Calculated properties

We ran rev-vdW-DF2 on the band of the bend of OH bonded to Si (mixed with the antisymmetric Si-O stretch of OH bonded to Si; the 3rd highest in wavenumber of 3 such; one mode per cell) at the reacting site before the step O-H* + (O)2Hf(C5H5)(NMe2)* → (O)3Hf(C5H5)* + HNMe2 (earlier: HfCp(NMe2)3 binds at O-H and loses NMe2 as HNMe2, then the grafted group loses NMe2 as HNMe2 to another O-H) on amorphous SiO2 with a surface OH density of 4.1 nm⁻² (1.5 nm² per periodic cell) (remark: not checked against measurements; one small patch, and a learned potential made the glass) and found that its IR intensity per cell with the field normal to the surface is 10 km/mol.
We ran HSE06 on interstitial Si in InAl3As4 (space group P-43m) (an ordered alloy) (remark: the guest may have taken a host atom's site) and found that its nearest-neighbour Si–As distance, charge state +4 is 2.37 angstrom.
When an O atom (neighbours Ga at 1.84 Å (which has 4 O), Zn at 2.04 Å (5 O), Ga at 2.18 Å (5 O), In at 2.27 Å (6 O)) in amorphous indium gallium zinc oxide with an atomic ratio of In:Ga:Zn = 1:4:1 (non-defective cell, melt-quench realization 5) is calculated with HSE06 ΔSCF on r²SCAN geometries (remark: not checked against measurements; a learned potential made the glass), the O 1s core-level binding energy shift relative to the O average in the defect-free film is -0.57 eV.
When a nickel substitutional on lanthanum in hexagonal La2O3 (space group P-3m1, trigonal) (charge +1, spin 2, about Cs symmetry, nucleus: La with 7 O at 2.37 to 2.76 Å, 3.93 Å from the atom with the most spin, mean of 2 alike) is calculated with r²SCAN on HSE06 geometries (remark: a lower, rearranged state exists), the spin density integrated over the atom's Voronoi cell is 0.005 electrons.
We ran HSE06 on a gold substitutional on germanium in rutile GeO2 (charge 0, spin 1/2, about C2h symmetry, nucleus: Ge with 6 O at 1.86 to 1.91 Å, 3.47 Å from the atom with the most spin, mean of 4 alike) (remark: the isotropic part lacks core polarization) and found that its ⁷³Ge hyperfine principal value A_1 (ordered by increasing magnitude) is -1.29 MHz, its principal HFCC A(⁷³Ge), intermediate in magnitude is -1.32 MHz and its largest-magnitude principal value of the ⁷³Ge hyperfine tensor is -1.74 MHz.
We ran harmonic transition-state theory on r²SCAN+rVV10//rev-vdW-DF2 on the reaction HCl* → Cl* + H* on Si-terminated IrSi(011) (axes b < a < c) precovered with 5.1 OH per nm² (slab cell with a surface area of 1.57 nm²) (remark: the same calculation in rev-vdW-DF2 missed its lab check on clean surfaces' barriers; any barrier to entering the layer is left out) and found that its decadic logarithm of the reactive sticking coefficient at 300 °C in the absence of blocking by the layer is -0.1.
When a free-standing (001) film of 6 cation layers cut from polar orthorhombic (Pca21) Hf0.5Zr0.5O2 (polar axis c, Hf and Zr in alternate planes, with 1 H2O taken up on each face and 1 × (H⁺ taken off on the positive face and H⁺ added on the negative face) per 26 Å² cell) is calculated with PBEsol on r²SCAN+rVV10 geometries (remark: not checked against measurements; rough, as the bare film leaves this phase), the H2O uptake energy per cell with respect to the clean slab (negative values favor uptake) is -2.505 eV.
We ran r2SCAN on Be on Ga's site next to S on N's site in wurtzite GaN (space group P63mc) (charge 0, Cs symmetry, atom: the defect's Be, with 3 N and 1 S as neighbours) and found that its on-site force constant along the stiffest axis (all other atoms fixed) is 11.8 eV/Å², its on-site force constant along the intermediate principal axis (all other atoms fixed) is 11.2 eV/Å² and its lowest eigenvalue of the single-atom Hessian (all other atoms frozen) is 10.9 eV/Å².